Calculated properties

1. Mg1 Pb1 Sb4 Si2 in #82: DFT-PBEsol density of states within about 0.2 eV of the Fermi level 0.145 states/eV per atom